First-principles data

Within r2SCAN meta-GGA, Cu_Mg (4-fold site) in Mg3Nb6O11 [P-3m1, No. 164] (site fraction 1/6) (remark: doubtful) is found to have a theoretical widest gap near the Fermi level of 0.387 eV.
Within evGW0@r2SCAN, half-Heusler ZrPdGe is found to have a theoretical widest gap near the Fermi level of 1.078 eV and a theoretical gap between filled and empty levels of 1.078 eV.
Within GGA-PBEsol, Ru substituting for Ge in rutile GeO2 [P42/mnm] (1 in 8) is found to have a theoretical widest gap near the Fermi level of 0.416 eV and a theoretical gap between filled and empty levels of 0.416 eV. Experimentally, undoped GeO2 (rutile, P42/mnm) has a band gap of 4.6 eV.
Bi substituting for Si in Ba2CuSi2O7 [P-421m] (1 in 8) was studied in B3LYP (remark: doubtful), where its theoretical widest gap near the Fermi level equals 2.297 eV.
Cl substituting for O (5-fold site) in CdZnSnO4 [Pmma] (6.25% Cl) was studied in GGA-PBEsol, where its theoretical widest gap near the Fermi level equals 0.210 eV and its theoretical gap between filled and empty levels equals 0.000 eV.
Within HSE06 hybrid DFT, ZnGa2SnN4 [I-4, No. 82] is found to have a theoretical widest gap near the Fermi level of 1.952 eV and a theoretical gap between filled and empty levels of 1.952 eV.
In3GaAl4Sb8 [Pm, No. 6] was studied in MS0, where its theoretical widest gap near the Fermi level equals 0.495 eV and its theoretical gap between filled and empty levels equals 0.495 eV.
Co_Cr in MgCr2Te4 [I4_1/amd, No. 141] (site fraction 1/8) was studied in HSE06 hybrid DFT, where its theoretical widest gap near the Fermi level equals 0.470 eV, its theoretical gap between filled and empty levels equals 0.470 eV, its net spin moment of the cell equals 21 μB and its largest spin moment on one atom equals 3.365 μB.